Calculated properties

| Compound | Symmetry | Functional | ΔHf [eV/atom] |
|---|---|---|---|
| RhSr₂Se₃F | Pc | r²SCAN | -2.04 |